Calculated properties

## gaseous SiF3(OCH2CF3)⁻, doublet, anion of: trifluoro(2,2,2-trifluoroethoxy)silane
ωB97X-D3(BJ) results
remark: the ion is at best metastable
max. bond angle F-Si-O: 105 °

## gaseous SiF3(OPh)⁺, doublet, cation of: trifluoro(phenoxy)silane
ωB97X-D3(BJ) results
max. bond angle F-Si-O: 107 °